{"compound": "Ru3IrO8", "space_group": "Immm", "system": "dilute Al solute", "method": "DFT-r2SCAN", "remark": "it replaces Ru", "heat of solution ΔH_sol at the solubility limit [eV]": 0.61, "ΔV on adding the solute [Å³ per solute atom]": -4.3}
{"compound": "ordered ZnTe0.125Se0.875", "space_group": "F-43m, no. 216", "system": "substitutional N impurity at the Se site (NSe), Wyckoff position 24g (0.5, 0.25, 0.25), chemical potential limit giving the lowest defect formation energy", "method": "r2SCAN with HSE06 band edges", "formation energy with the Fermi level at midgap [eV]": 1.69}
{"compound": "Ba4Mo3O10", "space_group": "I4/mmm, no. 139", "system": "(103)-oriented surface, top layer O, then MoO and Ba and, on the other side, top layer O, then O, MoO and Ba", "method": "DFT-r2SCAN", "γ_avg [J m-2]": 1.36, "mean surface stress (f_xx + f_yy)/2 (tension positive) [N/m]": 0.6}
{"compound": "Sr2Zn2O2SeS", "space_group": "P3m1", "system": "F on Se's site", "method": "r2SCAN with HSE06 band edges", "remark": "further charges may be stable", "(+1/-1) transition level above the valence band [eV]": 2.18, "(+1/-1) transition level below the conduction band [eV]": 0.92}
{"compound": "Sr2GaSiP", "space_group": "P2_1/m, no. 11", "system": "substitutional C impurity at the P site (CP)", "method": "DFT-HSE06", "(0/-1) acceptor level above the valence band [eV]": 0.27, "(0/-1) acceptor level below the conduction band [eV]": 0.18}
{"compound": "ScIr3B4", "space_group": "P6_3/m, no. 176", "system": "neutral Sc vacancy (VSc), Sc-rich limit", "method": "DFT-r2SCAN", "defect formation energy without geometry optimisation [eV]": 4.68, "ΔM_net [Bohr magnetons]": 0.0}
{"compound": "orthorhombic dicalcium silicide", "system": "substitutional Y impurity at the Ca site (YCa), Wyckoff 4c, x = 0.15, y = 0.25, z = 0.58, in the chemical potential limit that most favors the defect", "method": "r2SCAN with HSE06 band edges", "remark": "further charges may be stable", "formation energy E_f of the defect with charge +1 for a Fermi level at the top of the valence band [eV]": -0.39, "formation energy E_f of the defect with charge 0 for a Fermi level at the top of the valence band [eV]": 0.31}
{"compound": "HfCrP", "space_group": "Pnma, no. 62", "system": "neutral Cr vacancy (VCr), Cr-rich limit", "method": "DFT-r2SCAN", "defect formation energy without geometry optimisation [eV]": 1.11, "ΔM_net [Bohr magnetons]": 3.9}
{"compound": "Hf2Ni3Si4", "space_group": "Cmce, no. 64", "system": "(001)-oriented surface, top layer a half-occupied layer of Ni, then Si", "method": "DFT-r2SCAN", "γ_surf [J m-2]": 2.20}
{"compound": "FeRh4Si2", "space_group": "R-3m, no. 166", "system": "(0001)-oriented surface, top layer Rh, then Si", "method": "DFT-r2SCAN", "vertical relaxation of surface rhodium (negative towards the centre of the slab) [Å]": -0.09}
{"compound": "monoclinic zirconium(IV) oxide", "system": "complex of a substitutional Cl impurity at the O site and an O vacancy (ClO–VO)", "method": "DFT-r2SCAN", "remark": "Cl_O–v_O(+5) may not be converged", "metastable (+5/+4) transition level above the valence band [eV]": -0.51}
{"compound": "monoclinic hafnium(IV) oxide", "space_group": "P2_1/c, no. 14", "system": "complex of a substitutional La impurity at the Hf site and a substitutional Mg impurity at the Hf site (LaHf–MgHf)", "method": "DFT-r2SCAN", "remark": "the host may rearrange around La_Hf–Mg_Hf(-1)", "metastable (-1/-2) double acceptor level above the valence band [eV]": 0.97}